Computed values

At the r²SCAN level, an O atom (bonded to 1 In, 1 Ga and 1 Zn; 2.76 Å from the defect) at an O vacancy holding two H (charge 0; as two H on metals; the missing O was bonded to 2 In, 1 Ga and 1 Zn; nearest metals Ga at 1.8 Å, In at 2.2 Å, In at 2.3 Å, Zn at 2.3 Å and In at 3.6 Å) in a-InGaZnO₄ (cooling rate 270 K/ps) (remark: not checked against measurements; a learned potential made the glass; with the core hole its sign may differ) shows an initial-state O 1s core-level shift (CLS) from the mean O binding energy in the defect-free film of -0.33 eV and an initial-state contribution to the O 1s binding energy shift, referenced to the same atom with no defect present of -0.05 eV.